Calculated properties

Task: estimate the transition-state theory on PBEsol with r2SCAN+rVV10's prefactor result for a single Au atom adsorbed at a close-packed step of Al(100) (remark: the same calculation in r2SCAN+rVV10 missed its lab check on barriers).
Answer: jump rate per path over the step edge to the lower terrace at 25 °C 0.00086 s⁻¹, jump rate per path over the step edge to the lower terrace at 100 °C 1.1 s⁻¹, jump rate per path over the step edge to the lower terrace at 250 °C 4000 s⁻¹ and jump rate per path over the step edge to the lower terrace at 400 °C 380000 s⁻¹

Task: estimate the r2SCAN+rVV10 result for a freestanding (100)-oriented antipolar Pbca HfO2 thin film with a thickness of 6 cation layers (Miller indices referred to a 10.0 × 5.2 × 5.0 Å cell, under -3% biaxial strain, clean surfaces) (remark: not checked against measurements; it may have no barrier to the lower form; only metastable).
Answer: surface stress perpendicular to the 4.89 Å cell edge (tensile positive) 6.51 N/m and magnitude of the surface stress fxy (x along the 4.89 Å cell edge) 0.77 N/m

Q: What does r2SCAN+rVV10 give for the reaction N2(g) → N2* (addition to dangling bonds; one N atom bonds to each site) at the two atoms of one dimer (bare Si and bare Si) on otherwise H-covered 3C-SiC(001)-2×1 (lateral cell area of 1.52 nm²) (remark: this method missed its lab check on barriers; no saddle was found)?
A: The activation energy with respect to the adsorbed reactant is 0.67 eV and the overall activation energy, largest rise from any state to a later one is 0.67 eV.

Task: estimate the binary-encounter-Bethe (BEB) theory on G0W0 levels//ωB97X-D3(BJ) result for gaseous SnEt2Cl2 (name: dichlorodiethyltin) (remark: not checked against measurements).
Answer: electron-impact ionisation rate coefficient for Maxwellian electrons at kT = 2 eV 4.6e-16 m³/s, electron-impact ionisation rate coefficient for Maxwellian electrons at kT = 3 eV 4.3e-15 m³/s, electron-impact ionisation rate coefficient for Maxwellian electrons at kT = 5 eV 3e-14 m³/s and electron-impact ionisation rate coefficient for Maxwellian electrons at kT = 10 eV 1.6e-13 m³/s

Q: What does LAK on r2SCAN geometries give for an O atom (bonded to 1 In and 3 Zn; 3.07 Å from the defect) at an O vacancy with one H 3.0 Å away (charge -1; as H on metal; the missing O was bonded to 1 In and 3 Zn; the metals nearest to the vacant site are Zn at 1.4 Å, Zn at 1.5 Å, In at 2.1 Å, Zn at 2.5 Å and Zn at 3.2 Å) in amorphous ternary oxide containing indium and zinc in a mole ratio of 1 to 3 (remark: such values missed their lab check; a learned potential made the glass; it may ionize in a larger cell; metals trap two of the electrons, and in HSE06 such forms are almost never as stable as charge +1)?
A: The ¹⁷O quadrupole coupling constant (C_Q) is -1.28 MHz.

Q: What does r2SCAN molecular dynamics give for the recoil ejection of AlF2 from the surface of fluorinated α-Al2O3(0001), with 15.3 bridging F per nm², then modified (O replaced by 2 F: 1.5 per nm²) (AlF2 with 3 Al-F bonds to the surface given 11.42 eV of translational energy straight out along the normal, its Al starting 1.10 Å under the highest atom, single run in a 1.37 nm² cell at 0 K)?
A: The displacement of the most displaced slab atom as the departing AlF2 clears the surface is 1.16 Å.

Q: What does PBEsol ΔSCF on r2SCAN+rVV10 geometries give for a C atom (bonded to 2 H, N and C; C-N 1.48 Å, C-C 1.52 Å) of intact adsorbed Hf(NEtMe)4 on bare bixbyite In2O3(111) (coverage 0.56 per nm²) (remark: its lab check passed, but had no case like this)?
A: The C 1s core ionization energy (relative to the vacuum level of the surface with no adsorbate, calibrated using one experimental peak) is 291.11 eV.

Q: What does r2SCAN-D4//ωB97X-D3(BJ) give for the gas-phase complex formed between PtCl2(CO)2 and (CH3)2NNH2 before protolysis releases HCl and leaves Pt(CH3N(CH3)NH)Cl(CO)2 (calculated as a singlet) (remark: not checked against measurements)?
A: The 298 K enthalpy referenced to the isolated reactants is -39.1 kJ/mol.

Q: What does r2SCAN ΔSCF on r2SCAN+rVV10 geometries give for an N atom (in C4H13N2OTi; bonded to 2 C and Ti; one of 2 alike) of the adsorbed product of the step O-Ti(NMe2)3* + OH → O-Ti(NMe2)2(OH)* + NMe2 (earlier: Ti(NMe2)4 binds at O-H and loses NMe2 as HNMe2) on anatase TiO2(001) hydroxylated to 4.7 terminal OH groups/nm² (adsorbed at a surface density of 0.78 × 10¹⁴ per cm²) (remark: its lab check passed, but had no case like this; the real surface's full reconstruction is left out; the product may have lower forms)?
A: The N 1s core ionization energy (relative to the vacuum level of the surface with no adsorbate, calibrated using one experimental peak) is 402.86 eV.

Q: What does HSE06 on r2SCAN geometries give for an In atom (bonded to 6 O; 3.99 Å from the defect) at interstitial H (charge -1; as H on metal; nearest metals In at 1.8 Å, In at 1.9 Å, In at 2.9 Å, In at 3.0 Å and Ga at 3.7 Å) in amorphous ternary oxide containing indium and gallium in a mole ratio of 2 to 1 (remark: such values missed their lab check, which had only other elements; a learned potential made the glass; usually not the lowest form at this charge)?
A: The ¹¹⁵In NQCC (C_Q) is -245 MHz.

Task: estimate the HSE06 on r2SCAN geometries result for an In atom (with a share of the trapped electrons; neighbours O at 2.16, 2.18, 2.19 and 2.38 Å; nearest metal In at 2.86 Å; 2.07 Å from the defect) at an O vacancy with one H 3.1 Å away (charge -1; as H on metal; the missing O was bonded to 1 In, 1 Ga and 2 Zn; the metals nearest to the vacant site are In at 1.7 Å, In at 2.1 Å, Zn at 2.2 Å, Ga at 2.7 Å and Zn at 3.2 Å) in amorphous 1:1:2 indium-gallium-zinc oxide (remark: such values missed their lab check, which had only other elements; a learned potential made the glass; metals trap two of the electrons, and in HSE06 such forms are almost never as stable as charge +1; includes a lasting rearrangement of the glass).
Answer: ¹¹⁵In NQCC (C_Q) -268 MHz and EFG asymmetry parameter η 0.72

Q: What does HSE06 at r2SCAN's lattice give for the F_i-O_N associate in hexagonal gallium(III) nitride (charge 0, Cs symmetry, local vibrational mode: the 2nd highest of 5, mostly of atoms other than the defect's O and F) (remark: may lie within the host's longitudinal optical band)?
A: The harmonic vibrational frequency (72-site supercell, single k-point) is 752 cm^-1.